DFT results

| Compound | Symmetry | System | Functional | Remark | Result |
|---|---|---|---|---|---|
| gas-phase dissociative ionization e⁻ + ZnCl(StBu) → ZnCl + StBu⁺ (rearranged) + 2 e⁻ | - | - | PBE0-D3(BJ)//ωB97X-D3(BJ) | not checked against measurements | reaction threshold energy from thermochemistry at 0 K 9.62 eV |
| amorphous SiO2 with 4.1 OH per nm² | - | tricarbonyl(trimethylenemethane)ruthenium adsorbed on a full inhibitor layer of butyl(dimethylamino)dimethylsilane (bound by SiMe2(nBu)(NMe2) + H* → SiC6H15* + C2H7N; 2.1 per nm²), 1.45 nm² cell, gas at 10 Pa | transition-state theory on optB88-vdW//r2SCAN+rVV10 | not checked against measurements; one patch of a glass that a learned potential made; the slab has a lower form; with estimated vibrations | log10 θeq of the intact molecule at 250 °C, neglecting reactions -8.8 |
| bare Mo(110) | - | reaction Mo(MeCp)(CO)2(NO) → O* + C8H7MoNO2* (Mo(MeCp)(CO)2(NO) = dicarbonyl(methylcyclopentadienyl)(nitrosyl)molybdenum) at a full inhibitor layer of (dimethylamino)trimethylsilane (bound by SiMe3(NMe2) → SiC5H14N* + ½ H2; 2.0 per nm²), less one molecule per cell,, 1.54 nm² cell, gas at 10 Pa | transition-state theory on optB88-vdW//r2SCAN+rVV10 | not checked against measurements; an unconfirmed saddle; with estimated vibrations | log10 of the net turnover frequency in s⁻¹ at 150 °C, neglecting competing reactions 4.2; log10 of the net turnover frequency in s⁻¹ at 250 °C, neglecting competing reactions 4.2; log10 of the net turnover frequency in s⁻¹ at 350 °C, neglecting competing reactions 4.1 |
| 4H-SiC | P63mc | vacancy of Si, 4H polytype, charge -2, spin 1, on the quasi-cubic site of Si, about Cs symmetry, nucleus: Si with 4 C at 1.82 to 1.90 Å, 4.89 Å from the atom with the most spin, mean of 2 alike | PBEsol on HSE06 geometries | not fully relaxed; the isotropic part lacks core polarization | ²⁹Si Fermi contact term 8.01 MHz; anisotropic HF interaction constant b for ²⁹Si (defined by A∥ = a + 2b) -0.29 MHz |
| α-Al2O3 | R-3c | Ir on Al's site, net spin 1 μB at charge -1 and 2 μB at charge -2 | r2SCAN | one charge is never the lowest (negative U); the spin is unsure; from an extrapolated curve; such barriers missed their lab check, and real ones can be far lower | non-radiative electron-capture barrier by Marcus theory, starting from charge state -1 0.11 eV |
| platinum monosilicide | Pnma, No. 62 | exchange of a host Si atom with a neighboring Si vacancy, 2.86 Å hop along (-0.36, -0.5, -0.17) in fractional coordinates | r2SCAN + a wind-force scattering model | this method missed its lab check; the crystal distorts easily, so it may depend on the cell; its sign is often wrong in transition metals | electron-wind coefficient K = Z*_wind ρ for current along the jump (negative for a push along the electron flow) -71 μΩ-cm |
| zinc-blende cadmium monosulfide | F-43m, No. 216 | Si(i) center | DD-RSH-CAM | a lower state may be missing; the guest may have taken a host atom's site; a further charge may be stable; this method missed its lab check | most positive thermodynamically stable charge state 4 e |
| tetragonal (P42/nmc) ZrO2 with Ca on 3.12% of the cation sites and Nb on 6.25% of the cation sites | - | stress-free, one quasi-random Zr29Nb2CaO64 cell | LDA | the same calculation in r2SCAN+rVV10 missed its lab check | mean static k value at fixed strain 37.4; minimum principal static dielectric constant (clamped, constant strain) 23.8; intermediate principal component of the static permittivity tensor (clamped) 43.4; largest principal static dielectric constant at fixed strain 45.0 |
| amorphous In-Ga-Zn-O (In:Ga:Zn = 3:1:2) | - | O atom (bonded to 3 In and 1 Zn; 3.83 Å from the defect) at interstitial H (charge +1; as a hydroxyl; nearest metals In at 2.6 Å, In at 2.6 Å, In at 2.7 Å, In at 3.1 Å and In at 3.3 Å) | HSE06 on r2SCAN geometries | such values missed their lab check; a learned potential made the glass; the sign means little, as η is near 1 | ¹⁷O C_Q -1.36 MHz |
| gas-phase dissociative ionization e⁻ + InH2(OMe) → InH(OMe) + H⁺ + 2 e⁻ | - | - | ωB97M-V//ωB97X-D3(BJ) | not checked against measurements | reaction threshold energy from thermochemistry at 0 K 16.44 eV |
| a shorted capacitor of polar (Pca21) HfO2 (001) between W(110) electrodes | - | 4 cation planes thick, bcc W strained to fit the film, abrupt single-domain model, polarization counted from cubic fluorite, at the interface that the polarization points toward | r2SCAN+rVV10 | not checked against measurements | area-normalised count of contacts from film oxygen to electrode tungsten 8.9 per nm²; minimum distance between O in the film and W in the electrode 2.02 angstrom; mean interfacial bond length between film O and electrode W 2.11 angstrom; area-normalised count of contacts from film hafnium to electrode tungsten 30.6 per nm²; minimum distance between Hf in the film and W in the electrode 2.81 angstrom; mean interfacial bond length between film Hf and electrode W 3.26 angstrom |
| gas-phase dissociation SnMe3(acac) → SnMe3 + acac | - | acac: acetylacetonato | ωB97M-V//ωB97X-D3(BJ) | not checked against measurements | BDE at 0 K 3.28 eV |